In experiments on SnS (Pnma), the ionisation energy is 4.71 eV (single crystal, 300 K, XPS). With HSE06@PBE, we obtain for the (010) face of SnS (tin monosulfide) (space group Pnma) (t_film = 8.1 Å) an ionization energy of 5.49 eV. Calculations on an isolated sheet of Mo₂S₃Te (space group Cm) (1L) with rev-vdW-DF2 (remark: doubtful) yield an ionization energy of 5.95 eV.